| Crystal | Case | Theory | Remark | Average atoms-in-molecules (AIM) charge per cation in cation layer 7 [e] | Average atoms-in-molecules (AIM) charge per cation in cation layer 8 [e] |
|---|---|---|---|---|---|
| ferroelectric o-phase (Pca21) Hf0.5Zr0.5O2 (001) layer between two grounded Mo (110) contacts | 8 cation planes thick, ordered alloy, bcc Mo strained to fit the film, abrupt single-domain model, polarization counted from cubic fluorite, with 1/2 O removed for each outermost cation at its top interface, polarized away from the top interface, planes counted from the interface that the polarization points away from | r2SCAN+rVV10 | not checked against measurements | 2.66 | 2.26 |
| wurtzite AlN(0001) sandwiched between short-circuited Re(0001) electrodes | 8 cation planes thick, hcp Re strained to fit the film, abrupt single-domain model, planes counted from the interface that the polarization points away from | r2SCAN+rVV10 | not checked against measurements | 2.39 | 2.28 |